Simulation summary

Q: What does r²SCAN+D3(BJ) give for AsClTe in P3m1?
A: The E_form is -0.4 eV atom⁻¹.

Task: estimate the DFT-PBEsol result for GePd8Sn in C2/m.
Answer: D(E) averaged from about 0.2 eV below to about 0.2 eV above E_F 0.464 states/eV per atom

Task: estimate the SG4 result for InAlS2 in I4/mcm (remark: without LO-TO splitting).
Answer: highest optical phonon frequency at Γ 509 cm^-1

Q: What does SevenNet-0 (machine-learned potential) give for Bi2S7Sr2 in Imma?
A: The softest optical mode frequency at q = 0 (negative if unstable) is -157.3 cm^-1.

Task: estimate the MS1 result for Mo6NiRh in Pm-3.
Answer: D(E) averaged from about 0.2 eV below to about 0.2 eV above E_F 1.189 states/eV per atom

Q: What does PET-MAD-S 1.6 (machine-learned potential) give for GePt3Y in P4mm?
A: The B_0 is 121 GPa.

Task: estimate the TASK result for B2PAs in P-4m2 (+1.5% shear strain between [100] and [001]).
Answer: calculated band gap E_g 1.4 eV

Q: What does hybrid DFT (HSE06) give for GaNaSi in P6_3/mmc?
A: The lattice parameter a is 4.111 Å, the lattice parameter c is 9.404 Å, the crystallographic density D_x is 2.914 g cm⁻³ and the mean nearest-neighbour distance is 2.696 Å.

Task: estimate the hybrid DFT (HSE06) result for BiLaO6Pt in P312.
Answer: m_e* 0.82 m_e

Q: What does optB86b-vdW give for PdTa2 in P4/nmm (external pressure of 2 GPa)?
A: The calculated band gap E_g is 0.0 eV.

Task: estimate the MACE-MPA-0 (machine-learned potential) result for TiPd5 in Cmmm.
Answer: Hill-averaged shear modulus G_H 64.52 GPa, modulus of elasticity (Hill average) 171.4 GPa, polycrystalline Poisson's ratio ν (Hill average) 0.328, polycrystalline P-wave velocity 4.900 km/s, isotropic aggregate V_S 2.479 km/s and θ_D from the mean sound velocity 333.4 K

Q: What does SevenNet-0 (machine-learned potential) give for Cl3LiPb in Pm?
A: The Hill-averaged shear modulus G_H is 4.77 GPa, the modulus of elasticity (Hill average) is 12.60 GPa, the polycrystalline Poisson's ratio ν (Hill average) is 0.320, the polycrystalline P-wave velocity is 2.304 km/s, the isotropic aggregate V_S is 1.186 km/s and the θ_D from the mean sound velocity is 125.4 K.